{"formula": "PdSb", "sg": "P63/mmc", "case": "started as wurtzite", "xc": "r²SCAN", "calculated density [g/cm³]": 7.698, "average nearest-neighbour interatomic distance [Å]": 2.644, "lattice constant a [Å]": 4.580, "unit cell dimension c [Å]": 5.419, "minimum pair distance r_min around Pd sites [Å]": 2.644, "experimental value": "PdSb (sudburyite, P63/mmc): density 9.37 g/cm³ (directly measured)"}
{"formula": "In3LiPt2", "sg": "R3m", "xc": "GGA-PBE", "calculated density [g/cm³]": 9.417, "average nearest-neighbour interatomic distance [Å]": 2.724, "lattice constant a [Å]": 4.526, "unit cell dimension c [Å]": 22.12, "average distance from the Li site to its 4 nearest neighbors [Å]": 2.794}
{"formula": "GaInSb2", "sg": "P3m1", "xc": "GGA-PBEsol", "calculated density [g/cm³]": 5.627, "average nearest-neighbour interatomic distance [Å]": 2.698, "lattice constant a [Å]": 4.453, "unit cell dimension c [Å]": 7.356, "average distance from the In site to its 4 nearest neighbors [Å]": 2.788}
{"formula": "CoPtSTe", "sg": "R3m", "xc": "rev-vdW-DF2", "calculated density [g/cm³]": 8.493, "average nearest-neighbour interatomic distance [Å]": 2.309, "lattice constant a [Å]": 3.870, "unit cell dimension c [Å]": 18.71, "average distance from the Co site to its 7 nearest neighbors [Å]": 2.556}
{"formula": "BInP2", "sg": "P-4m2", "xc": "GGA-PBE", "calculated density [g/cm³]": 4.309, "average nearest-neighbour interatomic distance [Å]": 2.188, "lattice constant a [Å]": 3.594, "unit cell dimension c [Å]": 5.597, "average distance from the B site to its 4 nearest neighbors [Å]": 2.083}
{"formula": "MgSn3O4", "sg": "Cm", "xc": "rev-vdW-DF2", "calculated density [g/cm³]": 5.803, "average nearest-neighbour interatomic distance [Å]": 2.096, "lattice constant a [Å]": 5.040, "lattice parameter b [Å]": 4.459, "lattice parameter β (conventional cell) [deg]": 100.8, "average distance from the Mg site to its 4 nearest neighbors [Å]": 2.146}
{"formula": "As4Mg2SiSn", "sg": "I-4", "xc": "GGA-PBEsol", "calculated density [g/cm³]": 4.048, "average nearest-neighbour interatomic distance [Å]": 2.454, "lattice constant a [Å]": 5.996, "unit cell dimension c [Å]": 11.30, "mean first-shell distance ⟨R⟩ for the As site [Å]": 2.357}
{"formula": "AgAu3O2", "sg": "R-3m", "xc": "GGA-PBEsol", "calculated density [g/cm³]": 11.75, "average nearest-neighbour interatomic distance [Å]": 2.065, "lattice constant a [Å]": 6.001, "average distance from the Au site to its 2 nearest neighbors [Å]": 2.026}
{"formula": "TiTaO4", "sg": "P-4m2", "xc": "DFT-LDA", "calculated density [g/cm³]": 8.295, "average nearest-neighbour interatomic distance [Å]": 1.972, "lattice constant a [Å]": 3.436, "unit cell dimension c [Å]": 4.965, "average distance from the Ti site to its 4 nearest neighbors [Å]": 1.979}
{"formula": "Ga2AlP3", "sg": "Cmc21", "case": "Cmc21 order with 33% unlike pairs", "xc": "GGA-PBEsol", "calculated density [g/cm³]": 3.552, "average nearest-neighbour interatomic distance [Å]": 2.355, "lattice constant a [Å]": 3.842, "lattice parameter b [Å]": 19.96, "unit cell dimension c [Å]": 6.325}
{"formula": "InGa2SbAs2", "sg": "P3m1", "xc": "GGA-PBE", "calculated density [g/cm³]": 5.242, "average nearest-neighbour interatomic distance [Å]": 2.542, "lattice constant a [Å]": 4.282, "unit cell dimension c [Å]": 10.49, "average distance from the Sb site to its 4 nearest neighbors [Å]": 2.702}
{"formula": "In2Ga3SbAs4", "sg": "R3m", "xc": "r²SCAN", "calculated density [g/cm³]": 5.429, "average nearest-neighbour interatomic distance [Å]": 2.530, "lattice constant a [Å]": 4.195, "unit cell dimension c [Å]": 51.80, "average distance from the Sb site to its 4 nearest neighbors [Å]": 2.709}